{"compound": "bare Cu(111) surface", "system": "surface Cu atom (bonded to 9 Cu, and to N of the adsorbate; 0.2 Å above the adsorbate-free surface's top heavy atom; one of 2 alike) beside the adsorbed product of the step SiH3(NiPr2) → SiH3* + NiPr2*, at a coverage of 1.14/nm²", "method": "RPBE ΔSCF on r2SCAN+rVV10 geometries", "remark": "its lab check passed, but had no case like this; the product may have lower forms", "core-level Cu 2p3/2 binding energy (from the Fermi level, calibrated to one measured line) [eV]": 932.47, "core-level Cu 2p3/2 binding-energy shift (relative to the substrate's own line) [eV]": -0.34}